Computed values

Q: What does transition-state theory on HSE06-D3(BJ)//r2SCAN+rVV10 give for the etch step (*Ge)SiI3 + HF(g) → *GeH + SiI3F(g) (HF breaking the last Si-Ge back bond) on Ge(111) with a monolayer of H (one on each outermost Ge atom) (computational cell spanning 1.25 nm² in the surface plane) (remark: r2SCAN+rVV10 missed its lab check on barriers; a lower path may exist)?
A: The log10 of the rate of crossing the barrier in s⁻¹ (from the gas at 1 Torr, per free site, 25 °C) is -28.1, the log10 of the rate of crossing the barrier in s⁻¹ (from the gas at 1 Torr, per free site, 250 °C) is -14.8, the log10 of the rate of crossing the barrier in s⁻¹ (from the gas at 1 Torr, per free site, 600 °C) is -7.6, the log10 of the rate constant of crossing the barrier in s⁻¹ (from the adsorbed state, 25 °C) is -22.5 and the log10 of the rate constant of crossing the barrier in s⁻¹ (from the adsorbed state, 250 °C) is -7.9.